Formula  Symmetry  Case  measured  Functional  Result
NbRu2Ta  P4/mmm  -  -  MACE-MPA-0 (machine-learned potential)  GH 65.40 GPa; isotropic Young's modulus in the Voigt–Reuss–Hill (VRH) scheme 177.1 GPa; C11 324.2 GPa; C12 121.7 GPa; C13 142.9 GPa; C33 360.6 GPa
2H-CuInO2  -  -  -  PBEsol  GH 37.17 GPa; isotropic Young's modulus in the Voigt–Reuss–Hill (VRH) scheme 102.2 GPa; C11 180.6 GPa; C12 79.02 GPa; C13 111.0 GPa
Al2TaTi  P4/mmm  -  -  MACE-MPA-0 (machine-learned potential)  GH 65.37 GPa; isotropic Young's modulus in the Voigt–Reuss–Hill (VRH) scheme 171.6 GPa; C11 285.3 GPa; C12 73.42 GPa; C13 113.7 GPa; C33 204.3 GPa
GaBP2  P3m1  -  -  PBEsol  GH 81.54 GPa; isotropic Young's modulus in the Voigt–Reuss–Hill (VRH) scheme 196.8 GPa; C11 218.1 GPa; C12 52.38 GPa; C13 41.27 GPa
AlAsIn2P2  P3m1  -  -  MACE-MPA-0 (machine-learned potential)  GH 27.95 GPa; isotropic Young's modulus in the Voigt–Reuss–Hill (VRH) scheme 73.74 GPa; C11 116.7 GPa; C12 49.82 GPa; C13 38.44 GPa; C33 125.4 GPa
Al2InN3  P3m1  under biaxial strain of +3% in the (0001) plane  -  PBEsol  GH 82.63 GPa; isotropic Young's modulus in the Voigt–Reuss–Hill (VRH) scheme 208.0 GPa; C11 263.9 GPa; C12 76.22 GPa; C13 72.47 GPa
beta-ClCs  -  -  ClCs (ClCs type, Pm-3m): longitudinal speed of sound = 2.809 km/s (298 K, Hill average from single-crystal constants, ultrasonic pulse), transverse speed of sound = 1.594 km/s (286 K, Hill average from single-crystal constants, ultrasonic pulse); ClCs (Pm-3m): shear modulus = 10.1 GPa, Young's modulus = 25 GPa; ClCs (cubic, Pm-3m): Poisson's ratio = 0.27 (polycrystal, 293 K)  PET-OMAD-S (machine-learned potential)  GH 6.56 GPa; isotropic Young's modulus in the Voigt–Reuss–Hill (VRH) scheme 17.12 GPa; ΔE relative to the CsCl-type structure -12.99 meV/atom; Hill-averaged Poisson ratio 0.304; polycrystalline longitudinal sound velocity 2.612 km s⁻¹; shear sound speed (polycrystalline) 1.385 km s⁻¹
F4KNa3  Pm-3m  -  -  PET-OMAD-S (machine-learned potential)  GH 25.43 GPa; isotropic Young's modulus in the Voigt–Reuss–Hill (VRH) scheme 63.58 GPa; highest Gamma-point phonon wavenumber of the calculated cell 350.8 1/cm; enthalpy of mixing ΔH_mix from the Fm-3m end members NaF and KF 61.45 meV/atom; Hill-averaged Poisson ratio 0.250; polycrystalline longitudinal sound velocity 5.389 km s⁻¹
AlGaPSb  Pmm2  under uniaxial strain of -3.6% in the [010] direction  -  PBEsol  GH 35.75 GPa; isotropic Young's modulus in the Voigt–Reuss–Hill (VRH) scheme 91.88 GPa; E(ε) − E(0) 11.06 meV/atom; axial stress under uniaxial loading (tensile positive) -4.017 GPa; Hill-averaged Poisson ratio 0.285; polycrystalline longitudinal sound velocity 5.231 km s⁻¹
AsP3Y4  Pm-3m  -  -  PET-OMAD-S (machine-learned potential)  GH 51.82 GPa; isotropic Young's modulus in the Voigt–Reuss–Hill (VRH) scheme 126.4 GPa; highest Gamma-point phonon wavenumber of the calculated cell 261.9 1/cm; enthalpy of mixing ΔH_mix from the Fm-3m end members YAs and YP 6.140 meV/atom; Hill-averaged Poisson ratio 0.220; polycrystalline longitudinal sound velocity 5.459 km s⁻¹
MgCdSe2  P3m1  -  -  PET-OMAD-S (machine-learned potential)  GH 12.60 GPa; isotropic Young's modulus in the Voigt–Reuss–Hill (VRH) scheme 34.73 GPa; C11 65.28 GPa; C12 42.16 GPa; C13 34.51 GPa; C33 73.25 GPa
Ca3NGe  Pm-3m  -  -  PET-OMAD-S (machine-learned potential)  GH 42.66 GPa; isotropic Young's modulus in the Voigt–Reuss–Hill (VRH) scheme 103.0 GPa; C11 120.4 GPa; C12 27.49 GPa; C44 40.30 GPa; Hill-averaged Poisson ratio 0.206
CdNV3  Pm-3m  in the Ni3CdN lattice  -  PET-OMat-S (machine-learned potential)  GH 86.19 GPa; isotropic Young's modulus in the Voigt–Reuss–Hill (VRH) scheme 237.2 GPa; C11 479.2 GPa; C12 237.4 GPa; C44 68.54 GPa; Hill-averaged Poisson ratio 0.376
half-Heusler HfNiSn  F-43m  -  shear modulus = 65.9 GPa (half-Heusler, isotropic polycrystal, printed as c44, RUS), Young's modulus = 161.1 GPa (half-Heusler, polycrystal, RUS), Poisson's ratio = 0.223 (half-Heusler, polycrystal, RUS)  PBEsol  GH 84.44 GPa; isotropic Young's modulus in the Voigt–Reuss–Hill (VRH) scheme 211.1 GPa; C11 265.1 GPa; C12 78.45 GPa; C44 78.99 GPa; Hill-averaged Poisson ratio 0.250
KYSe2  R-3m  -  -  PET-OMAD-S (machine-learned potential)  GH 24.45 GPa; isotropic Young's modulus in the Voigt–Reuss–Hill (VRH) scheme 60.74 GPa; C11 76.01 GPa; C12 20.33 GPa; C13 23.42 GPa; C33 66.99 GPa
InNaSe2  C2/m  -  -  PET-OMAD-S (machine-learned potential)  GH 22.95 GPa; isotropic Young's modulus in the Voigt–Reuss–Hill (VRH) scheme 57.93 GPa; highest Gamma-point phonon wavenumber of the calculated cell 198.9 1/cm; Hill-averaged Poisson ratio 0.262; polycrystalline longitudinal sound velocity 3.718 km s⁻¹; shear sound speed (polycrystalline) 2.110 km s⁻¹
Al2GaP2Sb  Cm  -  -  PET-OMat-S (machine-learned potential)  GH 39.49 GPa; isotropic Young's modulus in the Voigt–Reuss–Hill (VRH) scheme 98.80 GPa; Hill-averaged Poisson ratio 0.251; Vickers hardness HV from an empirical formula 5.964 GPa; polycrystalline longitudinal sound velocity 5.738 km s⁻¹; shear sound speed (polycrystalline) 3.309 km s⁻¹
fluorite-type Al2Pt  -  -  -  PET-OMAD-S (machine-learned potential)  GH 45.34 GPa; isotropic Young's modulus in the Voigt–Reuss–Hill (VRH) scheme 122.2 GPa; C11 181.5 GPa; C12 108.9 GPa; C44 52.62 GPa; Hill-averaged Poisson ratio 0.347
Mo3W  Fm-3m  -  -  PET-OMAD-S (machine-learned potential)  GH 99.35 GPa; isotropic Young's modulus in the Voigt–Reuss–Hill (VRH) scheme 265.4 GPa; highest Gamma-point phonon wavenumber of the calculated cell 227.7 1/cm; mixing enthalpy (reference states: Mo and W, both in space group Im-3m) -2.935 meV/atom; Hill-averaged Poisson ratio 0.336; polycrystalline longitudinal sound velocity 5.623 km s⁻¹
Al2BP3  Imm2  -  -  PET-OMAD-S (machine-learned potential)  GH 56.83 GPa; isotropic Young's modulus in the Voigt–Reuss–Hill (VRH) scheme 143.4 GPa; highest Gamma-point phonon wavenumber of the calculated cell 674.0 1/cm; enthalpy of mixing ΔH_mix from the F-43m end members BP and AlP 151.5 meV/atom; Hill-averaged Poisson ratio 0.261; Vickers hardness HV from an empirical formula 8.582 GPa
4H-Ge  P63/mmc  -  Ge (Fd-3m): Young's modulus = 138 GPa; Ge (cubic, Fd-3m): shear modulus = 53.82 GPa (298 K)  PBEsol  GH 45.34 GPa; isotropic Young's modulus in the Voigt–Reuss–Hill (VRH) scheme 110.3 GPa; C11 129.2 GPa; C12 35.29 GPa; C13 28.30 GPa; C33 142.2 GPa
InB3P4  P-43m  -  -  PBEsol  GH 79.81 GPa; isotropic Young's modulus in the Voigt–Reuss–Hill (VRH) scheme 197.5 GPa; highest Gamma-point phonon wavenumber of the calculated cell 653.7 1/cm; enthalpy of mixing ΔH_mix from the F-43m end members InP and BP 414.5 meV/atom; Hill-averaged Poisson ratio 0.237; Vickers hardness HV from an empirical formula 12.05 GPa
Be3Se4Zn  P-43m  -  -  LDA  GH 47.20 GPa; isotropic Young's modulus in the Voigt–Reuss–Hill (VRH) scheme 118.5 GPa; highest Gamma-point phonon wavenumber of the calculated cell 565.3 1/cm; enthalpy of mixing ΔH_mix from the F-43m end members ZnSe and BeSe 22.23 meV/atom; Hill-averaged Poisson ratio 0.255; polycrystalline longitudinal sound velocity 5.487 km s⁻¹
MgO4Sr3  Pm-3m  -  -  rigid-ion Morse (force field)  GH 46.74 GPa; isotropic Young's modulus in the Voigt–Reuss–Hill (VRH) scheme 118.2 GPa; Hill-averaged Poisson ratio 0.264; polycrystalline longitudinal sound velocity 5.594 km s⁻¹; shear sound speed (polycrystalline) 3.166 km s⁻¹; Debye characteristic temperature from elastic data 419.3 K
rock-salt BaSe  Fm-3m  +0.5% biaxial strain in the (001) plane  -  PBEsol  GH 22.47 GPa; isotropic Young's modulus in the Voigt–Reuss–Hill (VRH) scheme 56.53 GPa; E(ε) − E(0) 0.448 meV/atom; avg. in-plane stress (+ = tension) 0.500 GPa; Hill-averaged Poisson ratio 0.258
IrPd  P4/mmm  -  -  PET-OMAD-S (machine-learned potential)  GH 127.1 GPa; isotropic Young's modulus in the Voigt–Reuss–Hill (VRH) scheme 330.8 GPa; highest Gamma-point phonon wavenumber of the calculated cell 238.6 1/cm; mixing enthalpy (reference states: Pd and Ir, both in space group Fm-3m) 173.8 meV/atom; Hill-averaged Poisson ratio 0.301; polycrystalline longitudinal sound velocity 5.054 km s⁻¹
L10 GaTi  -  -  -  MACE-MPA-0 (machine-learned potential)  GH 71.30 GPa; isotropic Young's modulus in the Voigt–Reuss–Hill (VRH) scheme 179.1 GPa; C11 208.0 GPa; C12 52.73 GPa; C13 99.15 GPa; C33 184.4 GPa
PtAgCu2  I-4m2  -  -  EAM (force field)  GH 42.21 GPa; isotropic Young's modulus in the Voigt–Reuss–Hill (VRH) scheme 115.0 GPa; C11 158.3 GPa; C12 123.6 GPa; C13 126.6 GPa; C33 181.1 GPa
cubic H2Lu  -  -  -  PET-OMAD-S (machine-learned potential)  GH 98.33 GPa; isotropic Young's modulus in the Voigt–Reuss–Hill (VRH) scheme 226.9 GPa; C11 236.4 GPa; C12 45.66 GPa; C44 100.3 GPa; Hill-averaged Poisson ratio 0.154
GeMgN2  R3m  under biaxial strain of +1.2% in the (0001) plane  -  PBEsol  GH 68.43 GPa; isotropic Young's modulus in the Voigt–Reuss–Hill (VRH) scheme 174.1 GPa; C11 239.1 GPa; C12 82.71 GPa; C13 54.61 GPa; C33 284.3 GPa
zinc-blende BP  F-43m  -  shear modulus = 136 GPa, Young's modulus = 324 GPa, C11 = 315 GPa (cubic, single crystal, 298 K), C12 = 100 GPa (zincblende, 298 K, Brillouin scattering), C44 = 160 GPa (293 K), Poisson's ratio = 0.19  LDA  GH 168.2 GPa; isotropic Young's modulus in the Voigt–Reuss–Hill (VRH) scheme 382.2 GPa; C11 357.1 GPa; C12 84.19 GPa; C44 193.4 GPa; Hill-averaged Poisson ratio 0.136
rock-salt BrK  -  -  shear modulus = 7.94 GPa (rock salt, 293 K, Hill average of single-crystal constants, resonance), Young's modulus = 27 GPa, C11 = 34.76 GPa (NaCl structure, single crystal, 298 K, adiabatic, ultrasonic), C12 = 5.8 GPa (cubic, single crystal, 298 K), C44 = 5.1 GPa (cubic, single crystal, 298 K)  LDA  GH 9.63 GPa; isotropic Young's modulus in the Voigt–Reuss–Hill (VRH) scheme 24.95 GPa; C11 50.33 GPa; C12 5.29 GPa; C44 5.00 GPa